Crystal & System & Theory & Remark & Solute segregation energy to the energetically preferred site from a substitutional site in bulk RhAl (negative if bound) [eV] \\
\hline
substitutional Zr at the Al site of the Σ5 (310)[001] symmetric tilt grain boundary in CsCl-type RhAl & 1 solute atom per 0.84 nm² & RPBE & not checked against measurements & -1.01 \\